Calculated properties

- amorphous multicomponent oxide with In, Ga and Zn cations in a mole ratio of 2:1:1, O atom (neighbours Ga at 1.86 Å (which has 5 O), Ga at 1.88 Å (5 O), Zn at 2.10 Å (4 O), In at 2.14 Å (6 O)), pristine, quenched model 8: HSE06 ΔSCF on r²SCAN geometries (remark: not checked against measurements; a learned potential made the glass) O 1s XPS binding energy shift vs. the mean over O atoms in the defect-free film 0.91 eV
- Al2O3/4H-SiC(0001), O atom (bonded to 1 C at 1.44 Å and 1 Al at 1.75 Å with an angle of 138°; 2.4 Å from the defect's centre; 0.5 Å into the amorphous Al2O3 from the interface at the C face (000-1) of 4H-SiC) at an O vacancy (charge -1; spin moment 1 μB; 1.8 Å into the amorphous Al2O3 from the interface at the C face (000-1) of 4H-SiC) in a stack: r²SCAN ΔSCF on HSE06 geometries (remark: atoms' shifts narrowly missed their lab check; one small model of the interface; the mean of any spin-split line) O 1s core-level shift with respect to the mean binding energy in the interior of a-Al2O3 without the defect -0.84 eV
- a-In-Ga-O (cation ratio In:Ga = 1:2), O atom (of a hydroxyl; neighbours Ga at 2.02 Å (which has 6 O), In at 2.26 Å (5 O), In at 2.35 Å (7 O); H at 0.994 Å; 0.99 Å from the defect) at interstitial H (charge -1; as a hydroxyl; nearest metals Ga at 2.3 Å, Ga at 2.5 Å, In at 2.5 Å, Ga at 2.9 Å and In at 3.0 Å): LAK ΔSCF on r²SCAN geometries (remark: a learned potential made the glass; metals trap two of the electrons, and in HSE06 such forms are almost never as stable as charge +1; includes a lasting rearrangement of the glass; without the cell's charged background, about 0.2 eV higher per unit of positive charge) O 1s XPS binding energy shift vs. the mean over O atoms in the defect-free film 1.02 eV
- Si(111) with an overlayer of SiO2, O atom (bonded to 2 Si at 1.62 to 1.64 Å with an angle of 154°; 1.9 Å from the defect's centre; 1.0 Å into the amorphous SiO2 from the interface) at a Si vacancy (charge 0; 0.9 Å into the Si from the interface) in a stack: r²SCAN ΔSCF on HSE06 geometries (remark: atoms' shifts narrowly missed their lab check; one small model of the interface) O 1s core-level shift with respect to the mean binding energy in the interior of a-SiO2 without the defect -0.83 eV
- amorphous In-Ga-Zn oxide (In:Ga:Zn = 1:3:6), O atom (of a hydroxyl; neighbours Zn at 2.03 Å (which has 5 O), Zn at 2.19 Å (4 O), In at 2.28 Å (6 O); H at 0.982 Å; 0.98 Å from the defect) at an O vacancy holding two H (charge +2; as one H on metal and a hydroxyl; the missing O was bonded to 2 Ga and 1 Zn; nearest metals Ga at 1.8 Å, Ga at 1.9 Å, Zn at 2.6 Å, Zn at 3.2 Å and Ga at 3.4 Å): HSE06 ΔSCF on r²SCAN geometries (remark: a learned potential made the glass; without the cell's charged background, about 0.2 eV higher per unit of positive charge) O 1s XPS binding energy shift vs. the mean over O atoms in the defect-free film 1.61 eV
- amorphous multicomponent oxide with In, Ga and Zn cations in a mole ratio of 2:3:1, O atom (of a hydroxyl; neighbours Ga at 1.93 Å (which has 4 O), Ga at 2.17 Å (5 O); H at 0.971 Å; 0.97 Å from the defect) at interstitial H (charge +1; as a hydroxyl; nearest metals Ga at 2.4 Å, Ga at 2.7 Å, Ga at 2.7 Å, Ga at 3.4 Å and In at 3.5 Å): HSE06 ΔSCF on r²SCAN geometries (remark: a learned potential made the glass; without the cell's charged background, about 0.2 eV higher per unit of positive charge) O 1s XPS binding energy shift vs. the mean over O atoms in the defect-free film 2.18 eV
- (001)-oriented monoclinic HfO2 on amorphous SiO2, O atom (bonded to 4 Hf at 2.16 to 2.30 Å; 3.1 Å from the defect's centre; 5.2 Å into the monoclinic HfO2 from the interface) at interstitial H (charge +1; 5.6 Å into the monoclinic HfO2 from the interface) in a stack: PBEsol ΔSCF on HSE06 geometries (remark: atoms' shifts narrowly missed their lab check; one small model of the interface) O 1s CLS vs. the average BE in the defect-free m-HfO2 interior 0.59 eV, O 1s initial-state BE shift relative to the average for atoms inside pristine monoclinic HfO2 0.60 eV, O 1s core-level shift due to final-state effects, taking as reference the mean line inside the defect-free monoclinic HfO2 layer -0.01 eV
- amorphous multicomponent oxide with In, Ga and Zn cations in a mole ratio of 4:1:1, O atom (neighbours Zn at 2.05 Å (which has 4 O), In at 2.15 Å (5 O), In at 2.16 Å (6 O), In at 2.41 Å (6 O); 2.56 Å from the defect) at an O vacancy (charge +2; the missing O was bonded to 3 In and 2 Zn; nearest metals In at 2.3 Å, Zn at 2.5 Å, In at 2.5 Å, Zn at 2.5 Å and In at 2.6 Å): LAK ΔSCF on r²SCAN geometries (remark: not checked against measurements; a learned potential made the glass; includes a lasting rearrangement of the glass; without the cell's charged background, about 0.2 eV higher per unit of positive charge) O 1s XPS binding energy shift vs. the mean over O atoms in the defect-free film 0.10 eV
- amorphous In-Ga oxide (In:Ga = 1:1), O atom (neighbours Ga at 1.84 Å (which has 4 O), In at 2.11 Å (3 O), In at 2.13 Å (5 O); 1.97 Å from the defect) at an O vacancy with one H 3.4 Å away (charge -1; as H on metal; the missing O was bonded to 3 In and 1 Ga; the metals nearest to the vacant site are In at 1.5 Å, In at 2.0 Å, Ga at 2.2 Å, In at 3.3 Å and Ga at 3.6 Å): r²SCAN ΔSCF (remark: not checked against measurements; a learned potential made the glass; metals trap two of the electrons, and in HSE06 such forms are almost never as stable as charge +1; without the cell's charged background, about 0.2 eV higher per unit of positive charge) O 1s XPS binding energy shift vs. the mean over O atoms in the defect-free film -0.28 eV
- amorphous In-Zn oxide (In:Zn = 1:2), hydroxyl's O at interstitial H (charge +1): r²SCAN ΔSCF (remark: a learned potential made the glass; without the cell's charged background, about 0.2 eV higher per unit of positive charge; some sites aren't minima in HSE06; some sites include a lasting rearrangement of the glass) site-averaged O 1s CLS in 3-fold zinc coordination (6 sites, site BE minus mean O BE in the defect-free film) 1.56 eV
- sapphire (Al2O3), Mg-for-Al substitution next to a Zr-for-Al substitution, charge 0, atom: O with 2 Al at 1.81 to 1.91 Å, 1 Zr at 1.95 Å and 1 Mg at 2.13 Å, 2.0 Å from the defect: PBEsol ΔSCF on r²SCAN geometries (remark: such values missed their lab check) binding-energy shift of the O 1s photoemission peak from its position in the defect-free material -0.09 eV
- (001)-oriented monoclinic HfO2 between two (111)-oriented TiN electrodes, added O atom (bonded to 1 Hf at 1.97 Å and 3 Ti at 2.01 to 2.09 Å; 0.9 Å outside the electrode's outer plane) at interstitial O (0.9 Å outside the electrode's outer plane) in a stack: LAK ΔSCF on r²SCAN geometries (remark: atoms' shifts narrowly missed their lab check; one small model of the interface; the shift's zero is unsure by a few tenths of an eV) BE(O 1s) − mean BE(O 1s in defect-free monoclinic HfO2(001), 3–5.5 Å from the metal) -0.26 eV
- a-In-Zn-O (cation ratio In:Zn = 2:1), O atom (of a hydroxyl; neighbours In at 2.27 Å (which has 6 O), In at 2.31 Å (4 O), In at 2.32 Å (6 O); H at 0.983 Å; 0.98 Å from the defect) at interstitial H (charge -1; as a hydroxyl; nearest metals Zn at 2.4 Å, In at 2.6 Å, In at 2.7 Å, Zn at 2.8 Å and In at 2.9 Å): LAK ΔSCF on r²SCAN geometries (remark: a learned potential made the glass; it may ionize in a larger cell; metals trap two of the electrons, and in HSE06 such forms are almost never as stable as charge +1; includes a lasting rearrangement of the glass; without the cell's charged background, about 0.2 eV higher per unit of positive charge) O 1s XPS binding energy shift vs. the mean over O atoms in the defect-free film 1.43 eV
- amorphous In-Ga-Zn oxide (In:Ga:Zn = 1:1:4), O atom (neighbours Ga at 1.87 Å (which has 4 O), Zn at 1.94 Å (4 O), In at 2.13 Å (5 O); 2.86 Å from the defect) at an O vacancy (charge +2; the missing O was bonded to 1 In and 2 Zn; nearest metals Zn at 1.9 Å, Zn at 2.2 Å, Zn at 2.6 Å, In at 3.0 Å and In at 3.4 Å): LAK ΔSCF on r²SCAN geometries (remark: not checked against measurements; a learned potential made the glass; without the cell's charged background, about 0.2 eV higher per unit of positive charge) O 1s XPS binding energy shift vs. the mean over O atoms in the defect-free film -0.28 eV
- SiO2 on polar GaN surfaces, O atom (bonded to 1 Si at 1.54 Å and 1 Ga at 1.85 Å with an angle of 155°; 2.6 Å from the defect's centre; 1.0 Å into the amorphous SiO2 from the interface at the Ga face (0001) of GaN) at an O vacancy (charge +2; 0.7 Å into the amorphous SiO2 from the interface at the Ga face (0001) of GaN) in a stack: HSE06 ΔSCF (remark: atoms' shifts narrowly missed their lab check; one small model of the interface) E_B(O 1s, with defect) − E_B(O 1s, same atom without defect) 2.38 eV
- aminated monoclinic HfO2(001), with 3.8 bridging NH2 and 3.8 bridging OH per nm², O atom (bonded to N and 2 Hf of the surface) of reacted atomic O (turned into H2NO (with NH2 from the slab, on Hf)), coverage 0.95 per nm²: HSE06 ΔSCF on r²SCAN+rVV10 geometries (remark: not checked against measurements; the surface is metastable, as it has a lower form; other products may be lower) O 1s core-level shift with respect to O bound to 2 H atoms in gaseous H2O -3.59 eV